Formula & Symmetry & Case & Method & Remark & Result \\
\hline
InGaZnO4 & P2/m & F on O's site next to interstitial F, Ga and Zn ordered in rows, charge +1, spin 1/2, on the O site with 2 Ga and 2 Zn at a mean 1.99 Å, about C1 symmetry, nucleus: F with 1 Ga at 1.83 Å, part of the defect, 4.05 Å from the atom with the most spin & HSE06 & - & net spin on the atom (in its Voronoi cell) 0.001 electrons; net p spin on the atom (in its PAW sphere) 0.001 electrons \\
methylated amorphous SiO2 (a model of SiOCH), with 2.8 Si-CH3 and 1.4 OH per nm² & - & reaction C6H15Si* + H2 → C6H16Si + H* at a full inhibitor layer of butyl(dimethylamino)dimethylsilane (bound by SiMe2(nBu)(NMe2) + H* → SiC6H15* + C2H7N; 0.7 per nm²), 1.45 nm² cell & r2SCAN+rVV10 & one patch of a glass that a learned potential made; the slab may have a lower form & Bader charge of the reacting O atom at the transition state -1.56 e; Bader charge of the reacting Si atom at the transition state 2.94 e \\
SiMe3Cl adsorbed on hydroxylated α-Al2O3(0001), with 15.3 bridging OH per nm² & - & molecular adsorption, coverage 0.73 nm⁻² & ωB97M-V//r2SCAN+rVV10 & not checked against measurements & adsorption energy (negative if bound) -0.57 eV \\
adsorbed Au cluster of size n = 4 on Ta(110) & - & most favorable stacked or standing-up configuration & r2SCAN+rVV10 & - & shortest Au-Au distance within the cluster 2.71 Å; shortest distance to a surface Ta atom 2.69 Å; net Bader charge on the cluster -2.25 e; net Hirshfeld spin moment on the cluster 0.0 μB; adhesion energy against the free cluster frozen in this shape (positive if bound) 12.27 eV \\
antipolar orthorhombic (Pbca) ZrO2 with Sr on 3.12% of the cation sites and compensating vacancies on 1.56% of the O sites & - & stress-free, one quasi-random Zr31SrO63 cell & LDA & not checked against measurements & energy relative to the polar Pca21 phase -12.1 meV per formula unit \\
Ir(C5H7O2)2 adsorbed on the (211) facet of Ir & - & acac: acetylacetonate & optB88-vdW//rev-vdW-DF2 & the same calculation in rev-vdW-DF2 missed its lab check & formation energy (against Ir(s), CH4(g), H2O(g) and H2(g)) 7.23 eV \\
zinc- and silicon-codoped wurtzite AlN, with 16.7% and 16.7% of cation sites occupied, respectively & - & film orientation (0001), 0% biaxial strain, single quasi-random Al₃₂Zn₈Si₈N₄₈ supercell, mono-domain & PBEsol & not checked against measurements & piezoelectric constant e33 1.26 C/m²; piezoelectric constant e31 -0.56 C/m²; piezoelectric constant e15 -0.34 C/m²; piezoelectric constant e31,f of a clamped film -0.93 C/m² \\
amorphous HfO₂ surface with an OH density of 6.7 nm⁻² & - & reaction O-H* + Ru(EtCp)2 → O-Ru(EtCp)* + EtCpH (Ru(EtCp)2 = bis(ethylcyclopentadienyl)ruthenium) at a full inhibitor layer of acetic acid (bound by AcOH + OH* → C2H3O2* + H2O; 6.7 per nm²), less one molecule per cell,, cell footprint 1.19 nm², gas pressure set to 10 Pa & transition-state theory on ωB97M-V//r2SCAN+rVV10 & not checked against measurements; a surface atom is drawn up, over an unknown barrier; one patch of a glass that a learned potential made; other bonds change too; with estimated vibrations & Arrhenius activation energy of desorption of the gaseous product (250 °C) 0.99 eV; log10 of the rate constant of desorption of the gaseous product in s⁻¹ (250 °C) 9.2 \\
gas-phase dissociative electron attachment e⁻ + ZrF(NMe2) → ZrF⁻ + NMe2 & - & - & CCSD(T)//ωB97X-D3(BJ) & not checked against measurements; a ground state's spin is unsure & thermochemical threshold energy at 0 K 2.96 eV \\
Ru(0001) surface with a monolayer of hydrogen adsorbed at fcc hollow sites & - & reacted (3-aminopropyl)triethoxysilane (turned into C9H24NO3Si (with H from the slab, with no bond to the surface)), at a coverage of 0.63/nm² & r2SCAN on r2SCAN+rVV10 geometries & other products may be lower & work function with the adsorbate 3.49 eV \\
gaseous MoH2Cl4 & - & name: tetrachlorodihydridomolybdenum & ωB97M-V without VV10//ωB97X-D3(BJ) & not checked against measurements & mean static electronic polarizability 16.6 Å³ \\
amorphous In-Ga-Zn-O (In:Ga:Zn = 2:1:1) & - & O atom (neighbours Zn at 1.99 Å (which has 4 O), In at 2.06 Å (5 O), In at 2.18 Å (6 O); 2.84 Å from the defect) at an O vacancy holding one H (charge -1; as H on metal; the missing O was bonded to 2 In and 2 Zn; nearest metals Zn at 1.5 Å, In at 2.1 Å, In at 2.2 Å, Zn at 2.4 Å and In at 3.4 Å) & r2SCAN ΔSCF & not checked against measurements; a learned potential made the glass; it may ionize in a larger cell; metals trap two of the electrons, and in HSE06 such forms are almost never as stable as charge +1; without the cell's charged background, about 0.2 eV higher per unit of positive charge & core-level O 1s binding-energy shift (relative to its element's mean in the defect-free film) -0.87 eV \\